Computed values

We ran DFT-r2SCAN on NaLiCdSiS2Se2 (P1) (remark: doubtful) and found that its hole effective mass (harmonic mean over directions) is 1.250 m_e. We ran TASK on KNaBaSn (F-43m) and found that its hole effective mass (harmonic mean over directions) is 0.764 m_e. When Rb2MgCdF6 (Fm-3m) is calculated with DFT (LDA) (remark: doubtful), the hole effective mass (harmonic mean over directions) is 5.109 m_e. When Hg3As2Br2 (P-1) is calculated with r2SCAN+D3(BJ)-ATM+SOC, the hole effective mass (harmonic mean over directions) is 0.304 m_e. When SrCd2As2O8 (R-3) is calculated with DFT-r2SCAN (remark: doubtful), the hole effective mass (harmonic mean over directions) is 4.096 m_e. When Sr$_6$S$_5$Se (C2/m) is calculated with TASK, the hole effective mass (harmonic mean over directions) is 0.632 m_e. We ran DFT-r2SCAN on ordered Mg$_{0.25}$Zn$_{0.75}$WO$_4$ (P2) (remark: doubtful) and found that its hole effective mass (harmonic mean over directions) is 2.668 m_e. We ran PBEsol+D3(BJ) on ordered Mg$_{0.5}$Cd$_{0.25}$Zn$_{0.25}$Se (P3m1) and found that its hole effective mass (harmonic mean over directions) is 0.411 m_e. When ordered Cd$_{0.5}$Zn$_{0.5}$SnSb$_2$ (I-4) is calculated with DFT-HSE06 (remark: doubtful: the gap is so narrow that the bands may be inverted), the hole effective mass (harmonic mean over directions) is 0.048 m_e. We ran optB88-vdW on ordered Mg$_{0.25}$Cd$_{0.25}$Zn$_{0.5}$S (Cm) and found that its hole effective mass (harmonic mean over directions) is 0.439 m_e. When manganese hafnium bromide (MnHfBr$_6$) (R-3) is calculated with HISS (remark: doubtful), the hole effective mass (harmonic mean over directions) is 1.055 m_e. We ran DFT-PBEsol on KMg$_4$SbBi$_2$ (P4/mmm) and found that its hole effective mass (harmonic mean over directions) is 0.335 m_e, its VRH shear modulus G is 8.80 GPa, its Young's modulus E in the Hill approximation is 23.50 GPa, its elastic tensor component C$_{11}$ is 59.37 GPa and its elastic tensor component C$_{12}$ is 9.35 GPa.